According to r2SCAN + Landauer transport, the asymmetric 61.9° grain boundary (1 -5 5)/(-7 -1 1) (Σ17) in fcc Au (remark: this method missed its lab check) has a specific resistance of 0.192 fΩ m², a mean electron reflection probability (incident from the (1 -5 5) grain) of 15.2 %, a mean electron reflection probability (incident from the (-7 -1 1) grain) of 13.8 % and a Landauer conductance per area of 0.7560 ×10¹⁵ S/m². At the PBEsol + Landauer transport level, the Σ67 (337)[1-10] symmetric tilt grain boundary in fcc Ir (remark: the same calculation in r2SCAN missed its lab check) shows a specific resistance of 0.590 fΩ m², a mean electron reflection probability of 54.5 % and a Landauer conductance per area of 0.9238 ×10¹⁵ S/m². At the r2SCAN + Landauer transport level, a twin boundary on the (31-42) plane of hcp Hf (remark: this method missed its lab check; may depend on the cell's size) shows a specific resistance of 3.09 fΩ m², a mean electron reflection probability of 61.4 % and a Landauer conductance per area of 0.1988 ×10¹⁵ S/m². At the LAK + Landauer transport level, the (43-73) twin boundary in WC-type TaN (remark: the same calculation in r2SCAN missed its lab check on pure metals' clean boundaries; sensitive to the cell, as the crystal has few channels) shows a specific resistance of 70.7 fΩ m², a mean electron reflection probability of 66.0 % and a Landauer conductance per area of 0.009342 ×10¹⁵ S/m².